[DFT-HSE06] W₆MoNb (Pmmn, #59), 2 + 2 superlattice: average DOS within approximately ±0.4 eV of the Fermi level = 0.316 states/eV per atom